Simulation summary

Task: estimate the transition-state theory on RPBE//r2SCAN+rVV10 result for the etch step (*N)2SiF2 + HF(g) + HF(g) → (*N)SiF3 + *NH + HF(g) (HF breaking the Si-N back bond, with a second HF as the proton's relay; once the site has reacted with 1 HF; the site also has a dative bond to *NH2) on β-Si3N4(0001) with 6.0 F and 6.0 NH per nm² (1.50 nm² cell) (remark: r2SCAN+rVV10 missed its lab check on barriers; a higher saddle may lie on the way; a lower path may exist).
Answer: log10 of the rate constant in s⁻¹ for reaction from the adsorbed state at 25 °C -25.7, log10 of the rate constant in s⁻¹ for reaction from the adsorbed state at 250 °C -9.6 and log10 of the rate constant in s⁻¹ for reaction from the adsorbed state at 600 °C -1.1

Task: estimate the r2SCAN result for polar o-Hf₀.₅Zr₀.₅O₂ co-doped with cation-site Sc (6.25%) and anion-site Cl (3.12%) (stress-free, single Hf₁₅Zr₁₅Sc₂O₆₂Cl₂ special quasirandom structure, collective polarization reversal through the nonpolar tetragonal intermediate) (remark: the same calculation in r2SCAN+rVV10 missed its lab check; the tetragonal structure is distorted; real films switch at far lower fields).
Answer: forward intrinsic coercive field (maximum-slope estimate from the switching path) 16.4 MV/cm and intrinsic Ec from the steepest slope of the path (backward) 12.7 MV/cm

Task: estimate the PBEsol result for the band of the symmetric C-H stretch of CH3 bonded to N (the higher in wavenumber of 2 such; 2 modes per cell) at the reacting site after the step Hf(NEtMe)4 → Hf(NEtMe)3* + NEtMe* on bare Ge(100), with buckled dimers (p(2×2)) (1.3 nm² cell) (remark: not checked against measurements; another conformer than in r2SCAN+rVV10; the product may have lower forms).
Answer: infrared band strength per cell for out-of-plane polarisation 6.3 km/mol

Q: What does transition-state theory on RPBE//r2SCAN+rVV10 give for the etch step Br2(g) → Br (held as an anion, near the surface but with no covalent bond to it) + Br (on a further Si and a further Si), with the surface's Si-Si parted (the first reaction of Br2 near the Si-Si back bond of (*Si)2(*SiH)SiBr) on Si(100)-2×1 with the dangling bond of every dimer atom saturated by one H (simulation cell of 1.18 nm²) (remark: r2SCAN+rVV10 missed its lab check on barriers; another bond may react more easily)?
A: The log base 10 of the number of barrier crossings per second per open site from the gas at 25 °C and 1 Torr is -10.0, the log base 10 of the number of barrier crossings per second per open site from the gas at 250 °C and 1 Torr is -5.0 and the log base 10 of the number of barrier crossings per second per open site from the gas at 600 °C and 1 Torr is -2.2.

Task: estimate the harmonic transition-state theory on optB88-vdW//rev-vdW-DF2 result for the reaction SiH2Cl2* → SiH2Cl* + Cl* on Ni/Si-terminated NiSi(111) precovered with 1.9 (EtCp) per nm² (1.54 nm² cell) (remark: the same calculation in rev-vdW-DF2 missed its lab check on clean surfaces' barriers; an adsorbed state may be short-lived; only an estimate, as no saddle converged).
Answer: log10(k1/s⁻¹), forward step, T = 200 °C 9.3, log10(k1/s⁻¹), forward step, T = 300 °C 9.6 and log10(k1/s⁻¹), forward step, T = 400 °C 9.9

Q: What does ωB97M-V/SMD//B3LYP-D4 give for the aqueous cleavage of the In-O bond of In(OH)2(H2O)-OZn(OH)(H2O)2 (a cluster model of an oxide of In, Ga, Zn or Sn, such as IGZO or ITO) by H2O2 (keeping its O-O bond) (3 additional explicit water molecules, 1 M etchant, pathway in which the metal first binds the incoming group) (remark: this method missed its lab check; includes the metal's uptake of water; the metal may hold too few waters; forms with a further bridge, which can be much lower, were left out)?
A: The Gibbs free energy of the reactant complex relative to the separated reactants at 25 °C is -12.8 kJ mol⁻¹, the Gibbs free energy of the first transition state (In-O bond formation) relative to the separated reactants at 25 °C is -0.7 kJ mol⁻¹, the Gibbs free energy of the first intermediate (bond intact, new non-water ligand on the metal) relative to the separated reactants at 25 °C is -9.7 kJ mol⁻¹, the ΔG of the second intermediate vs. separated reactants (bond intact, new ligand other than H2O on the metal, 25 °C) is -12.8 kJ mol⁻¹, the G_rel of the 3rd TS (In-O bond-breaking step, T = 25 °C, zero at isolated reactants) is 18.1 kJ mol⁻¹ and the relative free energy of the product complex (PC) at 25 °C, with the sum of the isolated reactants set to zero is -0.1 kJ mol⁻¹.

Task: estimate the HSE06 on r2SCAN geometries result for an O atom (bonded to 1 In and 2 Ga; 2.84 Å from the defect) at an O vacancy (charge 0; the missing O was bonded to 2 In and 1 Ga; nearest metals Ga at 1.5 Å, In at 1.8 Å, In at 2.3 Å, Ga at 3.4 Å and Ga at 3.4 Å) in a-InGaO (In:Ga = 1:2) (remark: such values missed their lab check; a learned potential made the glass).
Answer: ¹⁷O C_Q 5.46 MHz

Q: What does r2SCAN+rVV10 give for adsorbed CH₄ on α-quartz SiO₂(0001) carrying 9.7 F per square nanometre (molecularly adsorbed at 0.70 per nm²) (remark: not checked against measurements)?
A: The adsorption energy (negative if bound) is -0.14 eV.